Simulation summary

rev-vdW-DF2 predicts that CH3OH(ads) on Rh(211) with an initial EtCp coverage of 1.7 per nm² (1.78 nm² surface supercell) has a shortest O-Rh distance (adsorbate O, surface Rh) of 2.31 angstrom, an intramolecular C–H bond length of the adsorbed species of 1.10 angstrom, an intramolecular C–O bond length of the adsorbed species of 1.44 angstrom and an intramolecular O–H bond length of the adsorbed species of 1.00 angstrom.